Calculated properties

| formula | space group | system | theory | remark | result |
|---|---|---|---|---|---|
| wurtzite AlN | P6_3mc, No. 186 | complex of a germanium atom occupying an aluminum lattice site and a zinc atom occupying an aluminum lattice site (Ge_Al–Zn_Al), charge +1, spin 1/2, about C1 symmetry, nucleus: Zn with 4 N at 1.95 to 2.22 Å, part of the defect, 2.22 Å from the atom with the most spin | HSE06 | - | ⁶⁷Zn quadrupolar coupling constant CQ 52.1 MHz; EFG asymmetry parameter η 0.19; Voronoi spin population of the atom 0.047 electrons; spin-up minus spin-down s occupation in the atom's PAW sphere -0.012 electrons; p-orbital spin population in the atom's PAW sphere 0.017 electrons; d-orbital spin population in the atom's PAW sphere 0.044 electrons |
| O at an interstitial site near the interface between (001)-oriented bixbyite In2O3 and an amorphous Al2O3 overlayer | - | 0.0 Å into the amorphous Al2O3 from interface 2, bonded to 2 Al + 1 O at charge +2, bonded to 4 In at charge -2 | HISS | one site in one model; not converged with the cell's size; the same calculation in HSE06 missed its lab check | U_eff = E(q+1) + E(q−1) − 2E(q) at q = +1 -0.72 eV |
| hydroxylated α-cristobalite SiO2(101) (single silanols, 4.9 OH/nm²) | - | band of the Si-O stretch of OH bonded to Si (mixed with the bend of OH bonded to Si; the lower in wavenumber of 2 such; one mode per cell) at the reacting site before the step O-HfCl2(OH)* + H2O → O-HfCl(OH)2* + HCl (earlier: HfCl4 binds at O-H and loses Cl as HCl, then H2O replaces the grafted group's Cl with OH, releasing HCl), A_cell = 1.6 nm² | PBEsol | not checked against measurements | IR intensity per cell with the field normal to the surface 37 km/mol |
| the gas-phase abstraction Ru(acac)2(CO)2 + CH3 → Ru(CH3C(O)CHC(CH2)O)(acac)(CO)2 + CH4 | - | acac: acetylacetonate | transition-state theory with Eckart tunneling on ωB97M-V//ωB97X-D3(BJ) | not checked against measurements | log₁₀ reaction probability per collision (100 °C, high-pressure limit) -8.9; log₁₀ reaction probability per collision (200 °C, high-pressure limit) -8.1; log₁₀ reaction probability per collision (300 °C, high-pressure limit) -7.5; log₁₀ reaction probability per collision (400 °C, high-pressure limit) -7.0 |
| elementary step C2H4* → CH2CH* + H* at the Al/Ru-terminated (110) surface of RuAl | - | - | RPBE//rev-vdW-DF2 | - | ETS − EIS, with the adsorbed reactant as initial state 0.31 eV; energy of the activated complex relative to the reactant in the gas phase -0.33 eV |
| 2H-MoS2 | P6_3/mmc, No. 194 | complex of a fluorine atom occupying a sulfur lattice site and hydrogen at an interstitial site (F_S–H_i), 2H polytype, at the measured lattice, charge -1, Cs symmetry, local vibrational mode: the 2nd highest of 4 | r2SCAN | - | H→D isotope shift of the defect's harmonic vibrational frequency -319.3 cm⁻¹; harmonic H/D frequency ratio with the defect's H replaced by D 1.399 |
| ScAl | Pm-3m, No. 221 | yttrium atom occupying a scandium lattice site (Y_Sc) | r2SCAN | not checked against measurements | solution energy of Y relative to bulk Y and bulk Sc 0.26 eV |
| amorphous HfO2 with 6.7 F atoms/nm² | - | C atom (bonded to 2 H and 2 C; one of 2 alike) of intact adsorbed Ru(EtCp)2, surface coverage 0.84 nm⁻² | PBEsol ΔSCF on r2SCAN+rVV10 geometries | its lab check passed, but had no case like this; one small patch, and a learned potential made the glass; the surface is metastable, as it has a lower form | EB(C 1s) (adsorbate-free surface E_vac = 0, calibrated to one experimental line) 290.19 eV |
| HCOOH* → COOH* + H* on Mo(110) precovered with 2.9 (CH3)3CN/nm² | - | lateral cell area: 1.75 nm² | rev-vdW-DF2 | this method missed its lab check on clean surfaces' barriers; any barrier to entering the layer is left out | energy of the activated complex relative to the reactant in the gas phase -1.10 eV |
| a-In–Ga–Zn–O with cation ratio In:Ga:Zn = 3:2:1 | - | O atom (bonded to 4 In; 2.77 Å from the defect) at interstitial H (charge -1; as a hydroxyl; nearest metals In at 2.6 Å, Ga at 2.6 Å, In at 2.6 Å, In at 2.6 Å and Ga at 2.9 Å) | LAK on r2SCAN geometries | such values missed their lab check; a learned potential made the glass; it may ionize in a larger cell; metals trap two of the electrons, and in HSE06 such forms are almost never as stable as charge +1 | ¹⁷O NMR quadrupolar coupling parameter C_Q 1.22 MHz |
| monoclinic ZrO2 | P21/c | Sc on Zr's site next to Sc on Zr's site, in its lowest form at each charge | DD-r2SCAN | not checked against measurements | P_min (q = 0), lowest principal value of the elastic dipole tensor Pij (P > 0 for expansion) -5.1 eV; middle principal value of the elastic dipole tensor Pij at q = 0 (positive = expands the crystal) -1.6 eV; largest eigenvalue of the defect force-dipole tensor at charge 0 (positive when the defect expands the lattice) 3.6 eV |
| MgO | Fm-3m, No. 225 | complex of a lithium atom occupying a magnesium lattice site and a scandium atom occupying a magnesium lattice site (Li_Mg–Sc_Mg), charge +1, spin 1/2, about Cs symmetry, nucleus: Sc with 6 O at 2.06 to 2.13 Å, part of the defect, 3.6 Å from the atom with the most spin | DD-PBE0 on HSE06 geometries | HSE06, which gave the structure, may spread the hole too far | Voronoi spin population of the atom -0.001 electrons |